| Crystal | Symmetry | System | Functional | Remark | Result | lab value |
|---|---|---|---|---|---|---|
| C5H10F6N2O4Se2 | P21/c, #14 | - | SevenNet-0+D3(BJ) (machine-learned potential) | without LO-TO splitting | highest-frequency Γ mode without LO–TO splitting 3215 1/cm | - |
| ordered Sn0.5Ge0.5Se0.25Te0.75 | Pm, #6 | ε_[010] = -1.6%, uniaxial | r²SCAN0 | - | calculated minimum direct band gap 1.826 eV | - |
| ordered Sn0.5Ge1.5O3 | R3, #146 | - | HSE | - | calculated minimum direct band gap 4.226 eV; reciprocal of the direction-averaged inverse hole effective mass 0.766 m_0 | - |
| Hg5S2Te4Zn | P3m1, #156 | +2% [1-100] uniaxial strain, lateral dimensions fixed | GGA-PBEsol | - | E(ε) − E(0) 2.414 meV per atom; uniaxial stress (+ tensile, − compressive) 1.330 GPa | - |
| Co4FeNi8 | C2/m, #12 | - | MEAM (force field) | - | G_VRH 88.79 GPa; VRH Young's modulus 231.7 GPa; Voigt-Reuss-Hill Poisson ratio ν_VRH 0.304; vL (polycrystal) 6.002 km/s; transverse elastic wave velocity in the polycrystal 3.182 km/s; ΘD (elastic) 474.8 K | - |
| TiCoIrCu | P4222 | - | r²SCAN+rVV10 | - | DOS within ~0.4 eV of EF 0.682 states/eV per atom; spin polarisation near the Fermi level -39.71 %; maximum atom-resolved spin moment 1.643 Bohr magnetons | - |
| CdI3 | C2, #5 | under biaxial strain of +2.4% in the (100) plane, other dimensions fixed | r²SCAN+rVV10 | - | median energy of optical transitions 5.336 eV | - |
| NiO3Pt | R-3, #148 | - | HSE | - | net magnetization 0.00 μB per atom | - |
| O5Ta2 | C2/m, #12 | biaxially strained by -1.5% in the (010) plane | HSE06+BSE | - | EB of the lowest-lying direct exciton 0.735 eV; excitation energy of the lowest-lying bright excitonic state 4.129 eV; n at 589 nm including e–h interaction 2.076 | unstrained O5Ta2 (phase not stated): refractive index = 2.24 (single crystal, at 514.5 nm) |
| BiLaRb2S4 | P2/m, #10 | - | sX-LDA | - | calculated band gap Eg 2.30 eV | - |
| AlAs2Bi5In6 | Cm, #8 | - | SevenNet-0 (machine-learned potential) | - | cell volume per atom 35.8 A^3/atom | - |
| LiTaTe2 | P63/mmc, #194 | - | SevenNet-0 (machine-learned potential) | - | G_VRH 18.46 GPa; VRH Young's modulus 49.35 GPa; elastic stiffness coefficient c11 76.98 GPa; elastic stiffness coefficient c12 44.04 GPa; elastic stiffness coefficient c13 34.62 GPa; elastic stiffness coefficient c33 73.90 GPa | - |
| Ruddlesden–Popper O7Sr3V2 | - | ε_[100] = +3.6%, uniaxial | CHGNet 0.3.0 (machine-learned potential) | - | cell volume per atom 13.2 A^3/atom | - |
| ordered Hg0.5Zn0.5S0.5Te0.5 | R3m, #160 | - | optB88-vdW | - | cell volume per atom 28.5 A^3/atom | - |
| CrN | I4/mmm | +2% biaxial strain in the (110) plane | r²SCAN+rVV10 | - | calculated band gap Eg 0.00 eV | - |
| Ba3ZnP2O | P4/mmm | at 4.5 GPa | HSE | - | cell length a 4.394 Å; c 10.29 Å; ρ 4.644 g/cm³; nearest-neighbor distance averaged over all atoms 2.463 Å; minimum first-shell distance around P 2.164 Å; distance from phosphorus to the furthest atom in its first coordination sphere 2.164 Å | - |